Computed values

Pd2Ta (Immm, no. 71) (-0.75% uniaxial strain along [001]) was studied in r2SCAN meta-GGA, where its DOS near E_F (about ±0.2 eV) equals 0.558 states/eV per atom, its mean Fermi velocity ⟨v_F⟩ equals 5.433 10⁵ m/s, its strain-induced change in total energy equals 0.644 meV per atom and its uniaxial stress σ (positive in tension) equals -1.857 GPa.

Within DFT (PBEsol), K2SSe3Tl2 (Fmm2, no. 42) (remark: doubtful) is found to have a CBM effective mass of 0.35 m0.

Ca2F8Si (C2/m, no. 12) (on the lattice of Sr2SiF8) was studied in PBEsol+D3, where its calculated E_g equals 6.50 eV.

As2Mg2NaRb (P4mm, no. 99) was studied in DFT (PBEsol) (remark: doubtful), where its low-frequency dielectric constant equals 14.8.